Simulation summary

The Au_Si–Li_i complex in diamond cubic elemental silicon (Fd-3m, #227) (charge +1, spin 3/2, about C3v symmetry, nucleus: Li with 9 Si at 2.45 to 2.77 Å and 1 Au at 2.47 Å, part of the defect, 2.47 Å from the atom with the most spin) was studied in hybrid DFT (HSE06) (remark: the ground state is unsure), where its ⁷Li Fermi contact coupling A_iso equals 4.89 MHz, its anisotropic ⁷Li hyperfine constant b (A∥ = a + 2b) equals 0.51 MHz, its CQ(⁷Li) equals 0.09 MHz, its site spin magnetisation (Voronoi-cell integration) equals 0.073 electrons, its s contribution to the site's PAW-sphere spin magnetisation equals 0.002 electrons and its integrated p spin density inside the atomic PAW sphere equals 0.004 electrons.
The point defect Li_Al in α-aluminium oxide (charge -1, spin 1/2, about C1 symmetry, nucleus: Li with 5 O at 1.83 to 2.23 Å, part of the defect, 2.41 Å from the atom with the most spin) was studied in r2SCAN on HSE06 geometries, where its ⁷Li Fermi contact coupling A_iso equals -1.90 MHz, its anisotropic ⁷Li hyperfine constant b (A∥ = a + 2b) equals 1.57 MHz, its CQ(⁷Li) equals -0.16 MHz and its site spin magnetisation (Voronoi-cell integration) equals 0.000 electrons.
Within DD-PBE0 on HSE06 geometries, the Ca_Ga–Li_i complex in wurtzite gallium mononitride (P6_3mc, #186) (charge +1, spin 1/2, about Cs symmetry, nucleus: Li with 3 N at 1.95 to 2.01 Å, 5 Ga at 2.34 to 2.47 Å and 1 Ca at 2.47 Å, part of the defect, 4.57 Å from the atom with the most spin) is found to have a ⁷Li Fermi contact coupling A_iso of -0.53 MHz, an anisotropic ⁷Li hyperfine constant b (A∥ = a + 2b) of 0.32 MHz, a CQ(⁷Li) of -0.16 MHz and a site spin magnetisation (Voronoi-cell integration) of -0.001 electrons.
Within hybrid DFT (HSE06), the Ga_Al–Li_Al complex in wurtzite aluminium nitride (P6_3mc, #186) (charge 0, spin 1, about Cs symmetry, nucleus: Li with 4 N at 1.90 to 2.27 Å, part of the defect, 2.21 Å from the atom with the most spin) is found to have a ⁷Li Fermi contact coupling A_iso of -7.91 MHz, an anisotropic ⁷Li hyperfine constant b (A∥ = a + 2b) of -1.52 MHz, a CQ(⁷Li) of 0.43 MHz, a η_EFG of 0.38, a site spin magnetisation (Voronoi-cell integration) of 0.062 electrons and a s contribution to the site's PAW-sphere spin magnetisation of -0.002 electrons.
The point defect Li_C in carbon (Fd-3m, #227) (charge 0, spin 3/2, about C3v symmetry, nucleus: Li with 4 C at 1.74 to 1.78 Å, part of the defect, 1.74 Å from the atom with the most spin) was studied in r2SCAN on HSE06 geometries, where its ⁷Li Fermi contact coupling A_iso equals -1.43 MHz, its anisotropic ⁷Li hyperfine constant b (A∥ = a + 2b) equals 0.62 MHz, its CQ(⁷Li) equals 0.00 MHz and its site spin magnetisation (Voronoi-cell integration) equals 0.301 electrons.
Fe on Ga's site next to Li on Ga's site in β-Ga2O3 (C2/m) (charge -2, spin 5/2, on the Ga site with 6 O at a mean 2.00 Å and the Ga site with 6 O at a mean 2.00 Å, about C1 symmetry, nucleus: Li with 6 O at 1.98 to 2.28 Å, part of the defect, 2.96 Å from the atom with the most spin) was studied in r2SCAN on HSE06 geometries, where its ⁷Li Fermi contact coupling A_iso equals 0.32 MHz, its anisotropic ⁷Li hyperfine constant b (A∥ = a + 2b) equals 1.08 MHz, its CQ(⁷Li) equals 0.08 MHz and its site spin magnetisation (Voronoi-cell integration) equals 0.002 electrons.
The N_O–Li_i complex in α-quartz silicon(IV) oxide (P3_221, #154) (charge -1, spin 1/2, about C1 symmetry, nucleus: Li with 3 O at 1.85 to 2.10 Å, 1 N at 1.89 Å and 1 Si at 2.51 Å, part of the defect, 2.7 Å from the atom with the most spin) was studied in r2SCAN on HSE06 geometries (remark: this charge is never the stable one), where its ⁷Li Fermi contact coupling A_iso equals 1.94 MHz, its anisotropic ⁷Li hyperfine constant b (A∥ = a + 2b) equals 0.83 MHz, its CQ(⁷Li) equals 0.27 MHz and its site spin magnetisation (Voronoi-cell integration) equals 0.005 electrons.
Li on Zn's site next to a vacancy of O in wurtzite ZnO (P63mc) (charge 0, spin 1/2, about Cs symmetry, nucleus: Li with 3 O at 1.88 Å, part of the defect, 3.56 Å from the atom with the most spin) was studied in PBEsol on HSE06 geometries (remark: this charge is never the stable one), where its ⁷Li Fermi contact coupling A_iso equals 1.76 MHz, its anisotropic ⁷Li hyperfine constant b (A∥ = a + 2b) equals 0.76 MHz, its CQ(⁷Li) equals -0.39 MHz and its site spin magnetisation (Voronoi-cell integration) equals 0.038 electrons.